Simulation summary

silicon, (S_{Si}–V_{Si}) defect complex, charge state +1, total spin 1/2, point group approx. Cs by DD-PBE0 on HSE06 geometries → net spin on all the S atoms 0.01 electrons, net spin on all the Si atoms 0.99 electrons